Calculated properties

Compound & Symmetry & System & Functional & Remark & Result \\
\hline
monoclinic Ba2NbN3(001) & C2/c, No. 15 & slab thickness = 6.6 Å & DFT-r2SCAN & - & surface energy 0.7 J/m² \\
rhombohedral Mg2FeTaO6 & R3, No. 146 & Cl_O defect (site 1 of 2), doped with 16.7% chlorine & DFT-PBEsol & not the ground state & net spin moment of the cell 4 μB; largest spin moment on one atom 3.302 μB \\